Simulation summary

DFT-HSE06 predicts that Ba2YAsO6 in Fm-3m has a computed least direct gap of 5.42 eV.